Computed values

(211)-oriented Ca3AgO surface [Pm-3m] | r2SCAN | workfunction: 2.7 eV
(201)-oriented CaCu4Zn5In2 surface [P4/mbm] | r2SCAN | workfunction: 3.7 eV
(010)-oriented Ti2AuB surface [Cmcm] | r2SCAN | workfunction: 4.8 eV
(11-22)-oriented ThNi2Ir3 surface [P6/mmm], no spin | r2SCAN | workfunction: 4.3 eV